First-principles data

TiNi5 in No. 65, (001) plane strained biaxially by -1.5% by DFT (r2SCAN) => density of electronic states g(E) within roughly 0.2 eV on either side of the Fermi level 0.976 states/eV per atom, strain energy per atom 4.053 meV per atom, mean in-plane stress (negative in compression) -4.116 GPa
CoPtNi3Al3 in No. 38, (010) plane strained biaxially by +1.5% by DFT (PBEsol) => density of electronic states g(E) within roughly 0.2 eV on either side of the Fermi level 0.643 states/eV per atom, strain energy per atom 5.877 meV per atom, mean in-plane stress (negative in compression) 5.101 GPa
MnPtZn2 in No. 139, P = 3 GPa by DFT (r2SCAN) => density of electronic states g(E) within roughly 0.2 eV on either side of the Fermi level 0.279 states/eV per atom, average Fermi velocity 7.642 10⁵ m/s, spin polarisation near the Fermi level -7.47 %, Hill shear modulus 64.37 GPa, Hill Young's modulus E_H 170.3 GPa, elastic stiffness constant C11 237.6 GPa
FeIr8 in No. 139 by DFT (r2SCAN) (remark: doubtful: the average over energy may be far from the value at the Fermi level itself, and can even change the other way) => density of electronic states g(E) within roughly 0.2 eV on either side of the Fermi level 0.886 states/eV per atom
Zr3SiAs in No. 63 by hybrid DFT (HSE06) => density of electronic states g(E) within roughly 0.2 eV on either side of the Fermi level 0.499 states/eV per atom
Cr2Pd2AgAu3 in No. 69 by BEEF-vdW => density of electronic states g(E) within roughly 0.2 eV on either side of the Fermi level 0.555 states/eV per atom, spin polarisation near the Fermi level 65.78 %, largest local magnetic moment (spin contribution) 3.754 μ_B
Sr4AuZn3 in Pmm2 by vdW-DF-C09 => density of electronic states g(E) within roughly 0.2 eV on either side of the Fermi level 0.746 states/eV per atom
Ti4W5 in P-3m1, +2% biaxial strain in the (10-10) plane by optB88-vdW => density of electronic states g(E) within roughly 0.2 eV on either side of the Fermi level 1.347 states/eV per atom